DFT results

LDA run on Cs [P63/mmc], (0001) surface, 13.2 Å film finished: surface energy σ = 0.08 J/m²
PBE+D3 run on (1 1 0)-oriented GaAgCs2F6 surface [#225], film 6.4 angstroms in thickness (remark: doubtful: it includes the strain energy of another functional's geometry) finished: surface energy σ = 0.43 J/m²
PBE run on AlSb [F-43m] finished: highest zone-center phonon frequency of the computed cell = 329.6 cm-1
PBEsol run on (1 1 0)-oriented Al4CoRh2Ru surface [#99], film 6.2 angstroms in thickness finished: near-Fermi-level density of states (DOS, window half-width ≈ 0.2 eV) = 0.711 states/eV per atom